| compound | space group | case | theory | remark | result |
|---|---|---|---|---|---|
| vanadium titanium hafnium nitride (V2Ti3Hf2N7) | #160 | - | r²SCAN | - | DOS near E_F (about ±0.4 eV) 0.498 states/eV per atom |
| silver cobalt aluminum telluride (AgCo2AlTe4) | #121 | - | MACE-MPA-0 (machine-learned potential) | not the ground state; without LO-TO splitting | highest optical phonon frequency at Γ 283 cm-1 |
| BaGe3Te4 | Pm | +0.75% biaxial strain in the (100) plane | GLLB-SC | - | average electron effective mass 0.33 m_0 |
| titanium tin sulfide (TiSn2S6) | #148 | - | HSE06+D3(BJ) | - | calculated energy gap 0.96 eV |